Computed values

[AMSET (on r²SCAN's bands)] tetragonal Cs2GeI2Cl4 (I4/mmm), wavelength: 193, thickness: 2000, diameter: 50, bias: 3, gap: HSE06, bands: semilocal, electron mobility: 30 (remark: with an input set by hand): mobility μ_p of holes in the photodiode material = 3.1 cm²/Vs